| crystal | space group | system | functional | remark | static dielectric constant ε0 |
|---|---|---|---|---|---|
| SrAsH | R3m, #160 | - | GGA-PBEsol | - | 13.8 |
| Ag₂ScAlO₄ | P2/m, #10 | 1/1 SL | GGA-PBEsol | - | 12.4 |
| SnPbSb2O4ICl | Amm2 | 1 + 1 superlattice | GGA-PBEsol | doubtful: it relaxed to a cell whose proportions differ from the given one's by over 8% | 32.1 |
| AlGaN2 | P-4m2 | 3 + 3 superlattice | GGA-PBEsol | - | 9.4 |
| NbCoSi | F4̄3m, #216 | - | GGA-PBEsol | doubtful | 33.3 |
| MgP2 | I4122 | - | SG4 | doubtful | 13.0 |
| Sn₂Sb₂O₄ICl | Amm2, #38 | - | GGA-PBEsol | doubtful: it relaxed to a cell whose proportions differ from the given one's by over 8% | 58.8 |